Calculated properties

At the r2SCAN with HSE06 band edges level, the S self-interstitial (S_i) in tetragonal DyPS4 (I41/acd, no. 142) (under the most favorable growth conditions for the defect) (remark: further charges may be stable) shows a midgap formation energy of 1.34 eV.
At the r2SCAN with HSE06 band edges level, interstitial Al in Al2O3 (Pna21) (in the growth that favours it most) (remark: further charges may be stable) shows a midgap formation energy of -0.51 eV.